Simulation summary

## rhombohedral Ag<sub>4</sub>SrAs<sub>2</sub> (#166)
AM05 results
volume per atom: 20.2 Å^3/atom

## orthorhombic Al<sub>3</sub>InP<sub>2</sub>As<sub>2</sub> (#25)
r²SCANh results
calculated band gap: 2.12 eV